Simulation summary

Task: estimate the PW91 result for SnCuAg$_2$ [Pmm2] (+1% axial strain in the [010] direction).
Answer: DOS within ~0.2 eV of E$_F$ 0.260 states/eV per atom

Task: estimate the WC+SOC result for hcp Pt [P6$_3$/mmc].
Answer: DOS within ~0.2 eV of E$_F$ 1.612 states/eV per atom and mean Fermi velocity ⟨v$_F$⟩ 3.589 10⁵ m/s